H at the Σ7 (0001) twist GB in hcp Ru, most stable site, one solute atom per 1.33 nm² by r²SCAN → shortest H–Ru interatomic distance involving the solute 2.01 angstrom, net Bader charge of the H solute -0.24 e, V_Voronoi of the H solute 8.5 Å³
interstitial H at the coincidence interface of RuAl(110) with Ti-terminated TiN(111), most stable site, one solute atom per 1.64 nm², matched at 13:21 surface cells, rotated by 11.3°, TiN strained by 1.7% and -1.2% by r²SCAN (remark: an idealized interface, with no sites tried inside the TiN) → shortest H–Ru interatomic distance involving the solute 1.73 angstrom, shortest H–Ti interatomic distance involving the solute 1.95 angstrom, net Bader charge of the H solute -0.57 e, V_Voronoi of the H solute 9.3 Å³
hydrogen atom in an interstitial hole at the Σ5 (310)[001] symmetric tilt coincidence-site-lattice boundary in CsCl-structure RuAl, most stable site, one solute atom per 0.84 nm² by r²SCAN → shortest H–Ru interatomic distance involving the solute 1.85 angstrom, net Bader charge of the H solute -0.26 e, V_Voronoi of the H solute 9.6 Å³